Simulation summary

1. product complex of the gas-phase reaction Si(CH3)2(N(CH3)2)2 + cyclo[NHSiH2NHSiH2] → Si(CH3)2(N(CH3)2)(cyclo[NSiH2NHSiH2]) + HN(CH3)2, singlet; second reactant: a molecular model of a silazane ring of two Si; surface modeled: silicon nitride: ωB97X-D3(BJ) N···Si separation in the additional bonding contact between the reactants 2.17 Å, bond order (Mayer) of the additional N···Si bonding interaction between the reactants 0.41, Hirshfeld fragment charge (first reactant) 0.29 e